Calculations on the Langmuir–Hinshelwood step acac(a) + HCOOH(a) → Hacac(a) + HCOO(a) over Ni(111) (Hacac: acetylacetone (enol), acac: acetylacetonate) with harmonic transition-state theory on r²SCAN+rVV10//rev-vdW-DF2 (remark: the same calculation in rev-vdW-DF2 missed its lab check on barriers) yield a log10 of the forward rate constant in s⁻¹ (200 °C, per site at unit coverages) of 13.0, a log10 of the forward rate constant in s⁻¹ (300 °C, per site at unit coverages) of 13.1, a log10 of the forward rate constant in s⁻¹ (400 °C, per site at unit coverages) of 13.1 and a log10 of the backward rate constant in s⁻¹ (300 °C, per site at unit coverages) of 11.0.

Calculations on the reaction cyclo[C(CH(CH)(CH2))CCHC(CH3)(O)CCH]* → CH3C(O)CCHC(CCH)CH(CH)CH2* on Ru(10-15) with harmonic transition-state theory on optB88-vdW//rev-vdW-DF2 (remark: the same calculation in rev-vdW-DF2 missed its lab check on barriers) yield a log10 of the forward rate constant in s⁻¹ (200 °C) of 3.4, a log10 of the forward rate constant in s⁻¹ (300 °C) of 5.2, a log10 of the forward rate constant in s⁻¹ (400 °C) of 6.6 and a log10 of the backward rate constant in s⁻¹ (300 °C) of -1.0.

With harmonic transition-state theory on r²SCAN+rVV10//rev-vdW-DF2, we obtain for Mo–F bond cleavage in adsorbed MoF, leaving Mo* and F*, on tetragonal MoSi2(112) with Si termination (remark: the same calculation in rev-vdW-DF2 missed its lab check on barriers) a log10 of the forward rate constant in s⁻¹ (200 °C) of 5.7, a log10 of the forward rate constant in s⁻¹ (300 °C) of 6.8, a log10 of the forward rate constant in s⁻¹ (400 °C) of 7.6 and a log10 of the backward rate constant in s⁻¹ (300 °C, per site at unit coverages) of 7.4.

Calculations on the reaction Ir(cod)(Cp)* + O* → Ir(cod)* + cyclo[CH(O)CHCHCHCH]* on Ir(211) (cod: 1,5-cyclooctadiene) with harmonic transition-state theory on RPBE//rev-vdW-DF2 (remark: the path may rise further; a much lower path may exist; only an estimate, as no saddle converged) yield a log10 of the forward rate constant in s⁻¹ (200 °C, per site at unit coverages) of 2.2, a log10 of the forward rate constant in s⁻¹ (300 °C, per site at unit coverages) of 4.0, a log10 of the forward rate constant in s⁻¹ (400 °C, per site at unit coverages) of 5.2 and a log10 of the backward rate constant in s⁻¹ (300 °C, per site at unit coverages) of -16.5.

With harmonic transition-state theory on r²SCAN+rVV10//rev-vdW-DF2, we obtain for SiH3OH* → SiH2OH* + H* on Mo(321) (remark: the same calculation in rev-vdW-DF2 missed its lab check on barriers; it probably has a faster way to split) a log10 of the forward rate constant in s⁻¹ (200 °C) of 13.0, a log10 of the forward rate constant in s⁻¹ (300 °C) of 13.1, a log10 of the forward rate constant in s⁻¹ (400 °C) of 13.1, a log10 of the backward rate constant in s⁻¹ (300 °C, per site at unit coverages) of 2.1 and a log10 of the reaction probability per collision from the gas (300 °C) of 0.0.

With harmonic transition-state theory on r²SCAN+rVV10//rev-vdW-DF2, we obtain for O2* → 2 O* on Cl-precovered Rh(111) (6.0 Cl/nm²) (1.01 nm² surface supercell) (remark: the same calculation in rev-vdW-DF2 missed its lab check on clean surfaces' barriers; the slab's lower magnetic state isn't used) a log10 of the forward rate constant in s⁻¹ (200 °C) of 9.4, a log10 of the forward rate constant in s⁻¹ (300 °C) of 10.1, a log10 of the forward rate constant in s⁻¹ (400 °C) of 10.5 and a log10 of the backward rate constant in s⁻¹ (300 °C, per site at unit coverages) of -8.9.

Calculations on bond cleavage in MoO2(NH3)Cl2* yielding MoO2(NH2)Cl2* and H* on the Mo/N-terminated (001) facet of β-phase Mo2N with harmonic transition-state theory on optB88-vdW//rev-vdW-DF2 (remark: the same calculation in rev-vdW-DF2 missed its lab check on barriers; only an estimate, as no saddle converged) yield a log10 of the forward rate constant in s⁻¹ (200 °C) of -7.3, a log10 of the forward rate constant in s⁻¹ (300 °C) of -3.8, a log10 of the forward rate constant in s⁻¹ (400 °C) of -1.3 and a log10 of the backward rate constant in s⁻¹ (300 °C, per site at unit coverages) of -2.0.

With harmonic transition-state theory on RPBE//rev-vdW-DF2, we obtain for the elementary step CH3CH2CH2CH2* → CH3CH2CH2CH* + H* on the Al-terminated (110) surface of γ-TiAl a log10 of the forward rate constant in s⁻¹ (200 °C) of 1.0, a log10 of the forward rate constant in s⁻¹ (300 °C) of 3.0, a log10 of the forward rate constant in s⁻¹ (400 °C) of 4.4 and a log10 of the backward rate constant in s⁻¹ (300 °C, per site at unit coverages) of 1.8.

Calculations on CHCHCHCHCH* → CHCHCH* + C2H2* on Si-terminated CoSi2(111) with harmonic transition-state theory on r²SCAN+rVV10//rev-vdW-DF2 (remark: the same calculation in rev-vdW-DF2 missed its lab check on barriers) yield a log10 of the forward rate constant in s⁻¹ (200 °C) of 4.5, a log10 of the forward rate constant in s⁻¹ (300 °C) of 6.0, a log10 of the forward rate constant in s⁻¹ (400 °C) of 7.0 and a log10 of the backward rate constant in s⁻¹ (300 °C, per site at unit coverages) of 3.4.

With harmonic transition-state theory on RPBE//rev-vdW-DF2, we obtain for the decomposition of adsorbed Al(N(CH3)2)2Cl to adsorbed Al(N(CH3)2)2 and adsorbed Cl on CoAl(110) terminated by both Al and Co (remark: the barrier may be far too high, as the path may not begin at the reactant's lowest pose) a log10 of the forward rate constant in s⁻¹ (200 °C) of 11.0, a log10 of the forward rate constant in s⁻¹ (300 °C) of 11.5, a log10 of the forward rate constant in s⁻¹ (400 °C) of 11.9, a log10 of the backward rate constant in s⁻¹ (300 °C, per site at unit coverages) of 11.5 and a log10 of the reaction probability per collision from the gas (300 °C) of -0.3.

Calculations on CH3CHCH2* → CH3CHCH* + H* on Co(0001) with harmonic transition-state theory on r²SCAN+rVV10//rev-vdW-DF2 (remark: the same calculation in rev-vdW-DF2 missed its lab check on barriers) yield a log10 of the forward rate constant in s⁻¹ (200 °C) of 7.3, a log10 of the forward rate constant in s⁻¹ (300 °C) of 8.3, a log10 of the forward rate constant in s⁻¹ (400 °C) of 9.1, a log10 of the backward rate constant in s⁻¹ (300 °C, per site at unit coverages) of 8.1 and a log10 of the reaction probability per collision from the gas (300 °C) of 0.0.

With harmonic transition-state theory on r²SCAN+rVV10//rev-vdW-DF2, we obtain for CH3C(O)N* → CH3CN* + O* on Cu(111) (remark: the same calculation in rev-vdW-DF2 missed its lab check on barriers) a log10 of the forward rate constant in s⁻¹ (200 °C) of 1.2, a log10 of the forward rate constant in s⁻¹ (300 °C) of 3.3, a log10 of the forward rate constant in s⁻¹ (400 °C) of 4.8 and a log10 of the backward rate constant in s⁻¹ (300 °C, per site at unit coverages) of 9.4.

With harmonic transition-state theory on RPBE//rev-vdW-DF2, we obtain for PtCl2(CO)2* → PtCl2(CO)* + CO* on Si-terminated PtSi(011) (lattice parameters b < a < c) (remark: a pose with a barely broken bond is lower; it probably has a faster way to split; only an estimate, as no saddle converged) a log10 of the forward rate constant in s⁻¹ (200 °C) of 13.0, a log10 of the forward rate constant in s⁻¹ (300 °C) of 13.1 and a log10 of the forward rate constant in s⁻¹ (400 °C) of 13.1.

With harmonic transition-state theory on r²SCAN+rVV10//rev-vdW-DF2, we obtain for the reaction Ti(NH2)* → Ti(NH)* + H* on N/Ti-terminated TiN(100) (remark: the same calculation in rev-vdW-DF2 missed its lab check on barriers; the barrier may be too low, as DFT didn't follow the whole path) a log10 of the forward rate constant in s⁻¹ (200 °C) of 4.4, a log10 of the forward rate constant in s⁻¹ (300 °C) of 5.9, a log10 of the forward rate constant in s⁻¹ (400 °C) of 6.9 and a log10 of the backward rate constant in s⁻¹ (300 °C, per site at unit coverages) of 9.1.

With harmonic transition-state theory on r²SCAN+rVV10//rev-vdW-DF2, we obtain for the reaction TaH3(Cp)* → TaH2(Cp)* + H* on N-terminated ε-TaN(10-11) (remark: the same calculation in rev-vdW-DF2 missed its lab check on barriers) a log10 of the forward rate constant in s⁻¹ (200 °C) of 7.1, a log10 of the forward rate constant in s⁻¹ (300 °C) of 8.2, a log10 of the forward rate constant in s⁻¹ (400 °C) of 9.1 and a log10 of the backward rate constant in s⁻¹ (300 °C, per site at unit coverages) of 3.5.

With harmonic transition-state theory on optB88-vdW//rev-vdW-DF2, we obtain for dissociation of adsorbed AlH(CH3)2I into Al(CH3)2I* and H* on Al-terminated Al3Ti(110) (remark: the same calculation in rev-vdW-DF2 missed its lab check on barriers; a bond is so stretched that an adsorbate may be little more than its pieces) a log10 of the forward rate constant in s⁻¹ (200 °C) of 10.4, a log10 of the forward rate constant in s⁻¹ (300 °C) of 10.8 and a log10 of the forward rate constant in s⁻¹ (400 °C) of 11.0.

Calculations on F atom transfer from adsorbed TiF4 to the Si-terminated C54-TiSi2(111) surface, leaving TiF3* with harmonic transition-state theory on optB88-vdW//rev-vdW-DF2 (remark: the same calculation in rev-vdW-DF2 missed its lab check on barriers; an earlier saddle may be higher) yield a log10 of the forward rate constant in s⁻¹ (200 °C) of 10.4, a log10 of the forward rate constant in s⁻¹ (300 °C) of 10.5, a log10 of the forward rate constant in s⁻¹ (400 °C) of 10.7, a log10 of the backward rate constant in s⁻¹ (300 °C, per site at unit coverages) of 9.3 and a log10 of the reaction probability per collision from the gas (300 °C) of -2.0.

Calculations on the reaction Pt(MeCp)(CH3)3* → Pt(CH3)3* + (MeCp)* on Pt(111) with harmonic transition-state theory on RPBE//rev-vdW-DF2 (remark: the reactant is unbound in this method, so this means little) yield a log10 of the forward rate constant in s⁻¹ (200 °C) of 6.4, a log10 of the forward rate constant in s⁻¹ (300 °C) of 7.5 and a log10 of the forward rate constant in s⁻¹ (400 °C) of 8.3.

With harmonic transition-state theory on RPBE//rev-vdW-DF2, we obtain for the reaction Cu(acac)2* → Cu(CH3C(O)CHC(CH2)O)(acac)* + H* on Al-terminated θ-CuAl2(001) precovered with 1.1 acac per nm² (1.83 nm² cell, acac: acetylacetonate) (remark: it may split as it lands; may be too fast, as any rise to the separated fragments isn't counted) a log10 of the forward rate constant in s⁻¹ (200 °C) of 1.9, a log10 of the forward rate constant in s⁻¹ (300 °C) of 3.6 and a log10 of the forward rate constant in s⁻¹ (400 °C) of 4.9.

Calculations on the surface reaction Al(CH3)3I* + ScI2* ⟶ Al(CH3)2I* + Sc(CH3)I2* on the Al/Sc-terminated Al3Sc(111) slab with harmonic transition-state theory on optB88-vdW//rev-vdW-DF2 (remark: the same calculation in rev-vdW-DF2 missed its lab check on barriers; an adsorbate has partly split; the saddle is only one stage's, and another may be higher; DFT didn't follow the whole path) yield a log10 of the forward rate constant in s⁻¹ (200 °C, per site at unit coverages) of 10.8, a log10 of the forward rate constant in s⁻¹ (300 °C, per site at unit coverages) of 11.1 and a log10 of the forward rate constant in s⁻¹ (400 °C, per site at unit coverages) of 11.4.

With harmonic transition-state theory on rev-vdW-DF2, we obtain for the bond-breaking step that turns adsorbed OSiO into adsorbed SiO plus oxygen adatom on Al/Ir-terminated IrAl(110) (remark: this method missed its lab check on barriers) a log10 of the forward rate constant in s⁻¹ (200 °C) of 0.0, a log10 of the forward rate constant in s⁻¹ (300 °C) of 2.3 and a log10 of the forward rate constant in s⁻¹ (400 °C) of 3.9.

Calculations on the reaction AlH(CH2CHCH2)* → Al(CH2CHCH2)* + H* on Al/Rh-terminated RhAl(110) with harmonic transition-state theory on rev-vdW-DF2 (remark: this method missed its lab check on barriers) yield a log10 of the forward rate constant in s⁻¹ (200 °C) of 13.0, a log10 of the forward rate constant in s⁻¹ (300 °C) of 13.0, a log10 of the forward rate constant in s⁻¹ (400 °C) of 13.0 and a log10 of the backward rate constant in s⁻¹ (300 °C, per site at unit coverages) of 12.3.